DFT results

* In<sub>2</sub>WO<sub>6</sub> (P2<sub>1</sub>2<sub>1</sub>2<sub>1</sub>, orthorhombic): HSE06 hybrid DFT computed bandgap energy 4.2 eV
* Rh<sub>5</sub>Zn<sub>4</sub>Al (P4/mmm, tetragonal): r2SCAN meta-GGA Rh 4d PDOS at E<sub>F</sub> (states/eV/Rh atom) 0.56, Zn 3d PDOS at E<sub>F</sub> (states/eV/Zn atom) 0.020, Al 3p PDOS at E<sub>F</sub> (states/eV/Al atom) 0.15
* Rb<sub>2</sub>CaZn<sub>2</sub>O<sub>4</sub> (C2/m, monoclinic): r2SCAN meta-GGA energy above the hull (EAH) 33 meV/atom, atomisation energy per atom 3.85 eV atom⁻¹, ρ 4.61 g/cm^3
* As<sub>2</sub>P (C2/m, monoclinic): r²SCAN+rVV10 computed bandgap energy 1.1 eV
* KCu<sub>2</sub>H<sub>3</sub>P<sub>2</sub>O<sub>8</sub>F<sub>2</sub> (C2/m, monoclinic): r²SCAN shifted to the HSE06 gap threshold energy for direct absorption of 1 per micrometer 4.29 eV, computed excess of the optical onset over the energy gap 0.06 eV, threshold energy for direct absorption of 10 per micrometer 4.34 eV, absorption coefficient at 589 nm from direct transitions 0.00 per μm, ideal solar cell efficiency for a 0.5 μm thick absorber with direct absorption only 0.0 %
* Rb<sub>5</sub>BiO<sub>4</sub>F<sub>2</sub> (Amm2, orthorhombic): r²SCAN+rVV10 average Bader volume of Rb 26.5 Å^3, average Bader volume of Bi 18.9 Å^3, average Bader volume of O 19.8 Å^3, average Bader volume of F 18.6 Å^3
* Fr<sub>2</sub>ZrTe<sub>3</sub>O<sub>12</sub> (R-3m, rhombohedral): r2SCAN meta-GGA energy above the hull (EAH) 0.0 meV/atom, ρ 6.59 g/cm^3, ΔH<sub>f</sub> (incl. SOC) -1.752 eV atom⁻¹
* CaFeIn4 (Pmma): r2SCAN meta-GGA average Bader volume of Ca 15.6 Å^3, average Bader volume of Fe 17.0 Å^3, average Bader volume of In 26.6 Å^3